DFT results

1L-CdBr2/1L-SbI3; HSE06 with r²SCAN's spin-orbit shift; theoretical bandgap of SbI3 2.42 eV; theoretical bandgap of CdBr2 4.38 eV
1L-PtTeSe/1L-Sb2Te3; HSE06 with r²SCAN's spin-orbit shift; theoretical bandgap of Sb2Te3 0.718 eV; theoretical bandgap of PtTeSe 1.13 eV
1L-PtSeTe/1L-MoTeS; HSE06 with r²SCAN's spin-orbit shift (remark: unreliable, as it has next to no gap); theoretical bandgap of MoTeS 1.49 eV; theoretical bandgap of PtSeTe 1.13 eV
1L-InOBr/1L-SnS; HSE06 with r²SCAN's spin-orbit shift; theoretical bandgap of SnS 2.13 eV; theoretical bandgap of InOBr 3.65 eV
1L-WTeS/1L-SnSe2; HSE06 with r²SCAN's spin-orbit shift; theoretical bandgap of SnSe2 1.45 eV; theoretical bandgap of WTeS 1.65 eV
Ca(OH)2 on SnSe2; HSE06 with r²SCAN's spin-orbit shift; theoretical bandgap of SnSe2 1.45 eV; theoretical bandgap of Ca(OH)2 5.13 eV
1L-MgCl2/1L-ZrS2; HSE06 with r²SCAN's spin-orbit shift; theoretical bandgap of ZrS2 1.98 eV; theoretical bandgap of MgCl2 7.44 eV
1L-SrFI/1L-WTeS; HSE06 with r²SCAN's spin-orbit shift; theoretical bandgap of WTeS 1.65 eV; theoretical bandgap of SrFI 5.42 eV